1. Rb2PtTe2 (Immm): HSE06 + SOC undoped conductivity over relaxation time (a, 900 K) 0.0018 ×10¹⁸ per Ω m s, undoped conductivity over relaxation time (b, 900 K) 0.0016 ×10¹⁸ per Ω m s, undoped conductivity over relaxation time (c, 900 K) 3.3e-05 ×10¹⁸ per Ω m s
2. In₇Te₁₀ (R32, rhombohedral): r2SCAN + SOC (remark: The undoped crystal's own electrons and holes change the coefficient by 10 μV/K or more up to 10¹⁸ per cm³ at 900 K, and the second set's often at heavier doping and lower temperature too. Those values hang on the gap, and on giving electrons and holes the same relaxation time. r2SCAN usually makes a gap too narrow. In the DFT code and without spin-orbit coupling, HSE06 gives these bands a gap of 1.72 eV) undoped conductivity over relaxation time (600 K) 3.5e-05 ×10¹⁸ per Ω m s, undoped conductivity over relaxation time (900 K) 0.0029 ×10¹⁸ per Ω m s
3. Mo3Al8 (C2/m): r2SCAN + SOC (remark: The undoped crystal's own electrons and holes change the coefficient by 10 μV/K or more up to 10²⁰ per cm³ at 300 K, up to 10²¹ at 600 K and up to 10²¹ at 900 K, and the second set's often at heavier doping and lower temperature too. Those values, of which some even have their sign reversed, hang on the overlap, and on giving electrons and holes the same relaxation time. HSE06 gives these bands a gap of 0.18 eV) undoped conductivity over relaxation time (third, 300 K) 3.1 ×10¹⁸ per Ω m s, undoped conductivity over relaxation time (third, 600 K) 5.0 ×10¹⁸ per Ω m s, undoped conductivity over relaxation time (third, 900 K) 7.6 ×10¹⁸ per Ω m s
4. La₂Cu₂O₂TeSe (P4mm, tetragonal): r2SCAN + SOC undoped conductivity over relaxation time (900 K) 0.00054 ×10¹⁸ per Ω m s